Simulation summary

GaSc3N4 [C2/m] | HSE06 | E$_{f}$ -1.55 eV atom⁻¹
P$_{2}$Te$_{2}$S [R$\bar{3}$m, #166] | vdW-DF-C09 | E$_{f}$ -0.05 eV atom⁻¹
ScAl2GaN4 [Pmm2] | r²SCAN | E$_{f}$ -1.37 eV atom⁻¹
MgNiPd$_{2}$ [P4/mmm, #123] | RPA@r²SCAN | E$_{f}$ -0.40 eV atom⁻¹
CaMgAg [I4mm, #107] | PBEsol | E$_{f}$ -0.20 eV atom⁻¹
CaLuZn$_{4}$ [F$\bar{4}$3m, #216] | HSE06 (remark: doubtful: it includes the strain energy of another functional's geometry) | E$_{f}$ -0.26 eV atom⁻¹
Pb4ZnS3Se2 [I4mm] | r²SCAN | E$_{f}$ -0.62 eV atom⁻¹
In3GaSbAs3 [Amm2] | PET-OMat-S (machine-learned potential) | E$_{f}$ -0.21 eV atom⁻¹
TiNb$_{2}$VN$_{4}$ [Pmm2, #25] | r²SCAN | E$_{f}$ -1.40 eV atom⁻¹
BaAgGe [P4/nmm, #129] | PBEsol | E$_{f}$ -0.39 eV atom⁻¹
GaInS2 [R-3m] | LDA (remark: doubtful: it includes the strain energy of another functional's geometry) | E$_{f}$ -0.51 eV atom⁻¹
BeZn$_{3}$Se$_{4}$ [I$\bar{4}$2m, #121] | r²SCAN | E$_{f}$ -0.86 eV atom⁻¹
CsRbThPbS$_{4}$ [P2/m, #10] | PBEsol+SOC (remark: doubtful: it includes the strain energy of another functional's geometry) | E$_{f}$ -1.38 eV atom⁻¹
NiAs-type ScTe [P63/mmc] | HSE06 (remark: doubtful: it includes the strain energy of another functional's geometry) | E$_{f}$ -1.32 eV atom⁻¹
Sc2GaAlN4 [P4/mmm] | r²SCAN | E$_{f}$ -1.38 eV atom⁻¹
MgCd$_{2}$ZnTe$_{4}$ [R3m, #160] | r²SCAN+rVV10+SOC | E$_{f}$ -0.62 eV atom⁻¹
CsKPdI$_{4}$ [Pmmm, #47] | HSE06 | E$_{f}$ -1.21 eV atom⁻¹
Ta$_{5}$As$_{2}$P$_{3}$ [P$\bar{6}$m2, #187] | r²SCAN | E$_{f}$ -0.87 eV atom⁻¹
Pb$_{2}$SnBr$_{6}$ [R$\bar{3}$m, #166] | rVV10 | E$_{f}$ -1.14 eV atom⁻¹
Al$_{3}$GaGeAs$_{2}$Se [Cm, #8] | r²SCAN | E$_{f}$ -0.50 eV atom⁻¹
CaZnSn [P4/nmm] | vdW-DF-cx | E$_{f}$ -0.52 eV atom⁻¹
Ti$_{3}$Ge [Pm$\bar{3}$n, #223] | PBEsol | E$_{f}$ -0.47 eV atom⁻¹
ZrRhAg$_{2}$ [I4/mmm, #139] | HSE06 | E$_{f}$ -0.41 eV atom⁻¹
Sn$_{2}$TeSe$_{5}$S [Cm, #8] | MS0 (remark: doubtful: it includes the strain energy of another functional's geometry) | E$_{f}$ -0.22 eV atom⁻¹
Ba$_{2}$AuSb [R$\bar{3}$m, #166] | vdW-DF3-opt1 (remark: doubtful: it includes the strain energy of another functional's geometry) | E$_{f}$ -1.01 eV atom⁻¹
BaSr$_{2}$CaSe$_{4}$ [P2/m, #10] | PBEsol | E$_{f}$ -2.04 eV atom⁻¹
Al$_{5}$P$_{4}$Sb [Imm2, #44] | r²SCAN | E$_{f}$ -0.61 eV atom⁻¹
MnHg$_{3}$Se$_{4}$ [P$\bar{4}$2m, #111] | LDA (remark: doubtful: it includes the strain energy of another functional's geometry) | E$_{f}$ -0.14 eV atom⁻¹
HfZrTiMnAl$_{3}$ [P3m1, #156] | PBEsol | E$_{f}$ -0.29 eV atom⁻¹
CdB$_{2}$PbO$_{6}$ [R$\bar{3}$, #148] | SevenNet-0 (machine-learned potential) | E$_{f}$ -1.74 eV atom⁻¹
ScSb$_{2}$Se$_{4}$Br [C2/m, #12] | r²SCAN+D3(BJ)-ATM (remark: doubtful: it includes the strain energy of another functional's geometry) | E$_{f}$ -0.91 eV atom⁻¹
VAu [P4/nmm, #129] | HSE06 (remark: doubtful) | E$_{f}$ -0.07 eV atom⁻¹